DFT results

Q: What does DFT (r2SCAN) give for a neutral vacant niobium site (VNb) in Nb$_{3}$C$_{2}$ (space group #167) (40-atom cell)?
A: The mean outward relaxation of the nearest neighbours around the defect is -0.006 Å and the largest displacement of a host atom is 0.081 Å.

Task: estimate the hybrid DFT (HSE06) result for neutral lanthanum on the hafnium site (LaHf) in NaLaHf$_{2}$O$_{6}$ (space group #44) (30-atom cell).
Answer: mean outward relaxation of the nearest neighbours around the defect 0.167 Å and largest displacement of a host atom 1.112 Å

Q: What does DFT (r2SCAN) give for neutral arsenic on the antimony site (AsSb) in ordered InP$_{0.25}$As$_{0.5}$Sb$_{0.25}$ (space group #111) (32-atom cell)?
A: The mean outward relaxation of the nearest neighbours around the defect is -0.128 Å and the largest displacement of a host atom is 0.128 Å.

Task: estimate the DFT (r2SCAN) result for a neutral vacant aluminum site (VAl) in Al$_{2}$BAs$_{3}$ (space group #119) (30-atom cell).
Answer: mean outward relaxation of the nearest neighbours around the defect -0.247 Å and largest displacement of a host atom 0.341 Å

Task: estimate the DFT (r2SCAN) result for a neutral vacant phosphorus site (VP) (site 1 of 2) in In$_{2}$NP (space group #156) (32-atom cell).
Answer: mean outward relaxation of the nearest neighbours around the defect -0.092 Å and largest displacement of a host atom 0.451 Å

Q: What does DFT (r2SCAN) give for a neutral vacant magnesium site (VMg) in MgGa$_{6}$Al (space group #123) (32-atom cell)?
A: The mean outward relaxation of the nearest neighbours around the defect is -0.098 Å and the largest displacement of a host atom is 0.100 Å.

Task: estimate the DFT (r2SCAN) result for a neutral Cr-on-Mo antisite (site 2 of 2) in Mo2CrRuN4 (space group P3m1) (32-atom cell).
Answer: mean outward relaxation of the nearest neighbours around the defect -0.052 Å and largest displacement of a host atom 0.113 Å

Q: What does DFT (r2SCAN) give for a neutral Hg vacancy (site 1 of 4) in CdHg2Te3 (space group P3m1) (36-atom cell)?
A: The mean outward relaxation of the nearest neighbours around the defect is -0.230 Å and the largest displacement of a host atom is 0.313 Å.

Q: What does DFT (r2SCAN) give for a neutral vacant silicon site (Va$_{Si}$) in V$_{2}$MoSi (space group #40) (32-atom cell)?
A: The mean outward relaxation of the nearest neighbours around the defect is 0.010 Å and the largest displacement of a host atom is 0.096 Å.

Task: estimate the DFT (r2SCAN) result for a neutral Sb vacancy in Cs4RbCuSb2 (space group R-3m) (32-atom cell).
Answer: mean outward relaxation of the nearest neighbours around the defect -0.147 Å and largest displacement of a host atom 0.894 Å

Task: estimate the DFT (r2SCAN) result for neutral nickel on the zinc site (NiZn) in Ni$_{2}$ZnAl$_{2}$ (space group #127) (30-atom cell).
Answer: mean outward relaxation of the nearest neighbours around the defect -0.064 Å and largest displacement of a host atom 0.132 Å

Task: estimate the DFT (r2SCAN) result for a neutral Sb vacancy in In4As3Sb (space group I-42m) (32-atom cell).
Answer: mean outward relaxation of the nearest neighbours around the defect -0.272 Å and largest displacement of a host atom 0.281 Å

Task: estimate the DFT (r2SCAN) result for a neutral Al vacancy (site 5 of 6) in Al6PAs3Sb2 (space group P3m1) (48-atom cell).
Answer: mean outward relaxation of the nearest neighbours around the defect -0.125 Å and largest displacement of a host atom 0.391 Å

Q: What does DFT (r2SCAN) give for a neutral Sn-on-Bi antisite in Au2Ag2SnBi (space group I4mm) (30-atom cell)?
A: The mean outward relaxation of the nearest neighbours around the defect is -0.054 Å and the largest displacement of a host atom is 0.107 Å.

Q: What does DFT (r2SCAN) give for a neutral vacant tungsten site (VW) in Nb$_{6}$WZn (space group #139) (32-atom cell)?
A: The mean outward relaxation of the nearest neighbours around the defect is -0.046 Å and the largest displacement of a host atom is 0.074 Å.

Q: What does DFT (r2SCAN) give for neutral tungsten on the niobium site (WNb) in TaNb$_{2}$W$_{4}$Mo (space group #47) (32-atom cell)?
A: The mean outward relaxation of the nearest neighbours around the defect is -0.017 Å and the largest displacement of a host atom is 0.021 Å.